Compound	Symmetry	Method	Result
monoclinic C8H8CoN4O2S2	P21/c, monoclinic	r2SCAN+rVV10	modulus of rigidity (G) 6.1 GPa; Young's modulus 16.6 GPa; Poisson's ratio 0.37; calculated density 1.92 g/cm³; bulk modulus (K) 17.2 GPa; AU 18
Tl2V3Br8	C2/m	r2SCAN+U+rVV10	b-axis hole effective mass 3.7 mₑ; mh* along a 12 mₑ